hybrid DFT (HSE06) gives L10 PtHg (remark: doubtful: it includes the strain energy of another functional's geometry) an E_f of -0.1 eV per atom.

DFT (r2SCAN) gives SnZrO3 [R-3] (remark: doubtful: it includes the strain energy of another functional's geometry) an E_f of -2.7 eV per atom.

r2SCAN-L predicts that Nb4CuGaC2 [P-6m2] (remark: doubtful: it includes the strain energy of another functional's geometry) has an E_f of -0.4 eV per atom.

DFT (r2SCAN) gives Ta8Cd2C4AsP [Imm2] an E_f of -0.6 eV per atom.

rev-vdW-DF2 predicts that NbSnSe4 [C2/m] has an E_f of -0.5 eV per atom.

SevenNet-0 (machine-learned potential) gives BiF3 [P-3c1] an E_f of -2.4 eV per atom. Experimentally, BiF3 (phase not stated) has a formation enthalpy of -217.6 kcal/mol (298 K).

DFT (r2SCAN) gives AgAuAl2 [P-1] an E_f of -0.2 eV per atom.

DFT (PBEsol) predicts that ordered MgHf1.5Zr0.5In [Fmmm] has an E_f of -0.1 eV per atom.

DFT (PBEsol) gives Ca4Bi4O8IBr2Cl [P1] an E_f of -2.0 eV per atom.

DFT (PBEsol) predicts that LiCaMgSiN3 [C2/m] has an E_f of -1.1 eV per atom.

PET-OMat-S (machine-learned potential) gives Ir4Al3Sn3 [P2/m] an E_f of -0.4 eV per atom.

hybrid DFT (HSE06) predicts that NbVNi6 [P-6m2] has an E_f of -0.1 eV per atom.

PET-MAD-S 1.6 (machine-learned potential) gives BiSb2GaTe6 [Cm] (remark: doubtful: it includes the strain energy of another functional's geometry) an E_f of -0.2 eV per atom.

DFT (PBEsol) predicts that Ca2Ti2S3O3 [Fmm2] has an E_f of -2.4 eV per atom.

PET-OMAD-S (machine-learned potential) gives Ba9In4 [I4/m] an E_f of -0.3 eV per atom.

DFT (LDA) predicts that TiNi2Te3 [P21/m] (remark: doubtful: it includes the strain energy of another functional's geometry) has an E_f of -0.4 eV per atom.

DFT (r2SCAN) gives TiMo3 [Fm-3m] an E_f of -0.1 eV per atom.

DFT (PBEsol) predicts that ordered InP0.5Sb0.5 [Ima2] has an E_f of -0.1 eV per atom.

r2SCAN+rVV10 predicts that Na2ZrGe2O7 [P-1] (remark: doubtful: it includes the strain energy of another functional's geometry) has an E_f of -2.4 eV per atom.

DFT (PBEsol) predicts that VNi2Ga [P4/mmm] has an E_f of -0.3 eV per atom.

BEEF-vdW gives Ba3As2Sb [P-62m] an E_f of -1.1 eV per atom.

DFT (LDA) gives Mg3In2Ga [Cmmm] (remark: doubtful: it includes the strain energy of another functional's geometry) an E_f of -0.1 eV per atom.

rVV10 predicts that an isolated sheet of LaAt3 [Cmcm] (1 layer) has an E_f of -1.4 eV per atom.

PBEsol+D3 predicts that hexagonal La2O3 [P-3m1] has an E_f of -3.6 eV per atom. In the lab, it shows a formation enthalpy of -447 kcal/mol (298 K).

DFT (PBEsol) predicts that FrNa2P [Pmmn] has an E_f of -0.3 eV per atom.

PET-MAD-S 1.6 (machine-learned potential) predicts that TaRh3 [P63/mmc] has an E_f of -0.6 eV per atom.

PET-OMat-S (machine-learned potential) predicts that Sc3GeS2 [P-3m1] has an E_f of -1.5 eV per atom.

MS0 predicts that an isolated sheet of molybdenum ditelluride has an E_f of -0.3 eV per atom.

TM gives YSc2Hf3C6 [C2/m] (remark: doubtful: it includes the strain energy of another functional's geometry) an E_f of -0.6 eV per atom.

hybrid DFT (HSE06) predicts that Hf2Zr3C5 [C2/m] (remark: doubtful: it includes the strain energy of another functional's geometry) has an E_f of -1.0 eV per atom.

hybrid DFT (HSE06) predicts that Magnéli phase Ti6O11 (remark: doubtful: it includes the strain energy of another functional's geometry) has an E_f of -3.2 eV per atom. When it is measured, the formation enthalpy is -5248.1 kJ/mol, or -3.1996 eV/atom (298 K).

DFT (r2SCAN) predicts that CrFe2Ni5 [I4/mmm] (remark: doubtful: it relaxed to a cell whose proportions differ from the given one's by over 8%) has an E_f of 0.0 eV per atom.